Calculated properties

Calculations on NbRhSb [F-43m] with r2SCAN+rVV10 yield an atomic volume of 19.6 Å³ per atom.
With r2SCAN+rVV10 with HSE06 band edges, we obtain for P63mc CdS(10-10) on P42/mnm MgF2(110) a ΔE$_v$ (CdS relative to MgF$_2$) of 4.24 eV and a ΔE$_c$ (CdS relative to MgF$_2$) of -3.20 eV.
With r2SCAN+rVV10, we obtain for a Li$_2$Se(111) [Fm$\bar{3}$m]/Ge(111) [Fd$\bar{3}$m] stack a work of separation of 0.583 J/m2, a minimum distance across the interface d$_{min}$ of 2.98 Å and an interfacial dipole energy of -1.18 eV.
In the lab, ZnSe (F-43m) shows a band gap of 2.6 eV (0 K) and a band gap of 2.67 eV (zincblende). Calculations on zinc selenide with hybrid DFT (HSE06) yield a calculated minimum direct band gap of 2.42 eV and a calculated fundamental gap including spin–orbit effects of 2.28 eV.